Within r2SCAN meta-GGA, a substitutional indium impurity at the zinc site (In_Zn) (site 3 of 3) in LaYPd₅Zn₅ [P3m1, no. 156] (site fraction 1/15) is found to have a density of states within about 0.4 eV of the Fermi level of 0.410 states/eV per atom.
A neutral vacancy on the cobalt sublattice (V_Co) in Co₃NiSi₈ [Pm-3m, no. 221] (24-atom host supercell) was studied in DFT (PBEsol), where its density of states within about 0.4 eV of the Fermi level equals 0.273 states/eV per atom.
Within SCAN, TiSi [Cmmm, no. 65] is found to have a density of states within about 0.4 eV of the Fermi level of 0.540 states/eV per atom.
A substitutional gallium impurity at the aluminum site (Ga_Al) (next to 8 Al and 4 Cu) in CuAl₃ [C2/m, no. 12] (dopant: Ga, 3.33%) was studied in r2SCAN meta-GGA, where its density of states within about 0.4 eV of the Fermi level equals 0.331 states/eV per atom.
A neutral vacancy on the niobium sublattice (V_Nb) in NbMo [Cmmm, no. 65] (32-atom host supercell) was studied in DFT (PBE), where its density of states within about 0.4 eV of the Fermi level equals 0.784 states/eV per atom.
A substitutional tin impurity at the gallium site (Sn_Ga) in Th₂GaH₄ [I4/mcm, no. 140] (site fraction 1/6) was studied in r2SCAN meta-GGA (remark: doubtful: the average over energy may be far from the value at the Fermi level itself, and can even change the other way), where its density of states within about 0.4 eV of the Fermi level equals 0.236 states/eV per atom.
Within DFT-LDA, a neutral Mo-on-V antisite in MoVS2Se2 [P-6m2] (24-atom cell) (remark: doubtful) is found to have a density of states within about 0.4 eV of the Fermi level of 0.370 states/eV per atom.
ordered Sn₀.₈₇₅Ge₀.₁₂₅ [P-43m, no. 215] was studied in DFT (PBEsol), where its density of states within about 0.4 eV of the Fermi level equals 0.102 states/eV per atom and its energy of mixing from Ge and Sn in the Fd-3m structure equals 19.62 meV/atom.
Within DFT-LDA, ordered Ta₀.₅Nb₀.₅C [P-6m2, no. 187] is found to have a density of states within about 0.4 eV of the Fermi level of 0.722 states/eV per atom.
Pd₂Pt₂GeSi₃ [Pm, no. 6] was studied in r2SCAN meta-GGA (remark: doubtful: the average over energy may be far from the value at the Fermi level itself, and can even change the other way), where its density of states within about 0.4 eV of the Fermi level equals 0.252 states/eV per atom.
NbWSSe₃ [Pmm2, no. 25] was studied in r²SCAN+rVV10 (remark: doubtful: the cells may differ in a second way, such as a distortion that only some of them made, so their differences needn't come from the stated change), where its density of states within about 0.4 eV of the Fermi level equals 0.384 states/eV per atom.
Within LAK, C substituting for N in TaMoN [P4/nmm] (1 in 8) is found to have a density of states within about 0.4 eV of the Fermi level of 0.245 states/eV per atom.
Within DFT (PBE), the (11-20) surface of GaSe [P63/mmc] (5.7 Å film) is found to have a density of states within about 0.4 eV of the Fermi level of 0.310 states/eV per atom.
Within DFT (PBEsol), Ta₂W₂Ge₃Si₅ [Pm, no. 6] is found to have a density of states within about 0.4 eV of the Fermi level of 0.255 states/eV per atom.
As measured, CoFe (Pm-3m) has an ordered moment of 3 μB (B2, for Fe, ordered alloy, approximate value, polarised neutron diffraction). Within vdW-DF-cx, B2 CoFe is found to have a density of states within about 0.4 eV of the Fermi level of 0.765 states/eV per atom, a spin polarisation near the Fermi level of -57.59 % and a largest spin moment on one atom of 2.689 μB.
Within DFT (PBE), F substituting for O (next to 1 Ir and 2 Ti) in TiIrO4 [Cmmm] (1 in 16) is found to have a density of states within about 0.4 eV of the Fermi level of 0.347 states/eV per atom.
Al substituting for Si (6-fold site) in NbReSi [P31m] (1 in 9) was studied in r²SCAN+SOC, where its density of states within about 0.4 eV of the Fermi level equals 0.500 states/eV per atom.
A substitutional antimony impurity at the arsenic site (Sb_As) in NaCl-type SnAs (dopant: Sb, 12.5%) was studied in r2SCAN meta-GGA (remark: doubtful), where its density of states within about 0.4 eV of the Fermi level equals 0.376 states/eV per atom.
A substitutional molybdenum impurity at the rhodium site (Mo_Rh) in LiRhF₆ [R-3, no. 148] (site fraction 1/4) was studied in DFT (PBE) (remark: doubtful), where its density of states within about 0.4 eV of the Fermi level equals 0.524 states/eV per atom and its spin polarisation near the Fermi level equals -62.44 %.
K₂WCl₆ [Fm-3m, no. 225] was studied in DFT (PBE) (remark: doubtful), where its density of states within about 0.4 eV of the Fermi level equals 0.771 states/eV per atom.
A neutral Mo-on-Te antisite (site 2 of 4) in MoSTe [P3m1] (36-atom cell) was studied in DFT-LDA (remark: doubtful), where its density of states within about 0.4 eV of the Fermi level equals 0.250 states/eV per atom.
Within r2SCAN meta-GGA, alpha-WB is found to have a density of states within about 0.4 eV of the Fermi level of 0.293 states/eV per atom.
Si₄GeC₃ [P-43m, no. 215] was studied in DFT (PBE) (remark: doubtful), where its density of states within about 0.4 eV of the Fermi level equals 0.114 states/eV per atom.
A substitutional gallium impurity at the germanium site (Ga_Ge) in IrPdGe [P4/nmm, no. 129] (site fraction 1/8) was studied in DFT (PBE), where its density of states within about 0.4 eV of the Fermi level equals 0.717 states/eV per atom.
NbWSe₃Te [P3m1, no. 156] was studied in PBE+D3(BJ) (remark: doubtful), where its density of states within about 0.4 eV of the Fermi level equals 0.481 states/eV per atom.
MgAu₂PbSn₂ [R3m, no. 160] was studied in DFT (PBEsol), where its density of states within about 0.4 eV of the Fermi level equals 0.403 states/eV per atom, its shear modulus (Hill average) equals 19.52 GPa, its Young's modulus (Hill average) equals 53.55 GPa, its elastic constant C11 equals 98.83 GPa, its elastic constant C12 equals 58.11 GPa and its elastic constant C13 equals 58.63 GPa.
Within r2SCAN meta-GGA, a substitutional lead impurity at the silver site (Pb_Ag) in AgAl₄ [P-6m2, no. 187] (dopant: Pb, 25%) (remark: doubtful) is found to have a density of states within about 0.4 eV of the Fermi level of 0.358 states/eV per atom.
A substitutional molybdenum impurity at the tantalum site (Mo_Ta) in Ta₃VZr₄C₄N₄ [P3m1, no. 156] (site fraction 1/6) was studied in DFT (PBEsol), where its density of states within about 0.4 eV of the Fermi level equals 0.604 states/eV per atom.
A substitutional aluminum impurity at the silicon site (Al_Si) (5-fold site) in LaIrSi₃ [I4mm, no. 107] (dopant: Al, 16.7%) was studied in AM05, where its density of states within about 0.4 eV of the Fermi level equals 0.317 states/eV per atom.
A neutral vacancy on the tantalum sublattice (V_Ta) (3-fold site) in Ta₈C₅ [R-3m, no. 166] (26-atom host supercell) was studied in r2SCAN meta-GGA, where its density of states within about 0.4 eV of the Fermi level equals 0.405 states/eV per atom.
Mo₂Si₃C₅ [Imm2, no. 44] was studied in vdW-DF-cx, where its density of states within about 0.4 eV of the Fermi level equals 0.353 states/eV per atom.
Within DFT (PBE), Zr₄Sc₂GaTe₂ [Amm2, no. 38] is found to have a density of states within about 0.4 eV of the Fermi level of 0.532 states/eV per atom.